Computed values

compound & system & method & remark & result \\
\hline
a shorted capacitor of polar (Pca21) Hf0.5Zr0.5O2 (111) between Ir(111) electrodes & 6 cation planes thick, ordered alloy, fcc Ir strained to fit the film, abrupt single-domain model, polarization counted from cubic fluorite, with 1/2 O removed and 1/2 N added for each outermost cation at its top interface, polarized away from the top interface, planes counted from the interface that the polarization points away from & r2SCAN+rVV10 & not checked against measurements & local density of states at the Fermi energy in cation plane 1 0.057 per eV per cation; local density of states at the Fermi energy in cation plane 2 0.0028 per eV per cation; local density of states at the Fermi energy in cation plane 3 0.00014 per eV per cation; local density of states at the Fermi energy in cation plane 4 0.00019 per eV per cation; local density of states at the Fermi energy in cation plane 5 0.0038 per eV per cation; local density of states at the Fermi energy in cation plane 6 0.066 per eV per cation \\
gas-phase oxidative addition Pt(acac)2 + CH3CH2I → Pt(C2H5)(acac)2I & acac: acetylacetonate & transition-state theory with Eckart tunneling on ωB97M-V//ωB97X-D3(BJ) & this method missed its lab check on rates; may be far slower at low pressure; backside and radical paths weren't searched & log10(k∞/k_coll) at 100 °C -29.3; log10(k∞/k_coll) at 200 °C -24.2; log10(k∞/k_coll) at 300 °C -20.8; log10(k∞/k_coll) at 400 °C -18.4 \\
the aqueous cleavage of the In-O bond of [In(OH)3-OSi(OH)3]⁻ (a cluster model of a silicate of In) by H2O2 (keeping its O-O bond) & 3 further explicit waters, etchant at 1 mol/L, a path on which the metal first binds the new group & ωB97M-V/C-PCM//B3LYP-D4 & this method missed its lab check; the metal has fewer neighbors than in many solids, so may react far more easily than its film; the metal may hold too few waters; ωB97M-V's barriers on metals are below measured ones; forms with a further bridge, which can be much lower, were left out & maximum Gibbs energy rise from the reactants or any minimum to a later transition state at 25 °C 44.7 kJ mol⁻¹; log10 of the pseudo-first-order Eyring rate constant per bond in s⁻¹ at 25 °C and 1 mol/L etchant 5.0 \\
amorphous In-Ga-Zn oxide (In:Ga:Zn = 2:1:3) & Zn atom (neighbours O at 1.88, 2.00 and 2.08 Å; H at 1.62 Å; nearest metal In at 2.82 Å; 1.62 Å from the defect) at interstitial H (charge -1; as H on metal; nearest metals Zn at 1.6 Å, In at 1.9 Å, Zn at 2.4 Å, Zn at 2.5 Å and Ga at 2.9 Å) & LAK ΔSCF on r2SCAN geometries & not checked against measurements; a learned potential made the glass; usually not the lowest form at this charge; without the cell's charged background, about 0.2 eV higher per unit of positive charge & Zn 2p binding energy relative to the average for zinc in the defect-free film 0.33 eV \\